formula & symmetry & theory & result \\
\hline
Ca2 O6 Sb1 Sc1 & R3 & DFT (r2SCAN) & net magnetization 0.0 Bohr magnetons per atom \\
V3OBr6 & C2/m & r²SCAN+rVV10, averaged at 300 K & avg. m_h* 5.97 m_e \\
N1 Os3 Zr5 & P63/mcm & a learned potential, at 300 K with vibrations, on a structure that the potential relaxed and DFT didn't & finite-temperature volume V at 300 K (MLIP, vibrations included) 17.07 A^3/atom \\
Ba1 Ge2 Zn2 & I4/mmm & DFT (PBEsol) & electrical resistivity due to phonon scattering at 300 K along the least resistive direction 35.38 micro-ohm cm; electrical resistivity anisotropy ratio (max/min) 1.49; electron-phonon resistivity at 77 K in the Ziman approximation 8.17 micro-ohm cm; phonon-limited TCR at 300 K 0.35 % per K; Drude relaxation time at 300 K 10.0 fs; DFT-PBEsol intraband plasma frequency 3.51 eV \\
Rb4Cl & R-3m & rev-vdW-DF2 & crystallographic density D_x 1.93 g/cm³; N(E_F) 0.594 per eV per atom \\
Tc1 W4 & I4/m & DFT-LDA & TD-DFT reflectivity R at λ = 58.4 nm 44.2 %; TD-DFT reflectivity R at λ = 30.4 nm 1.15 %; 1/α at 58.4 nm (TDDFT) 5.3 nm; 1/α at 30.4 nm (TDDFT) 12.6 nm \\
As1 Li1 Te2 & R-3m & DFT (r2SCAN) & conduction-band effective mass 0.22 m_e \\
L12 La3In & Pm-3m & DFT (PBE) & ΔH_f -0.3 eV per atom \\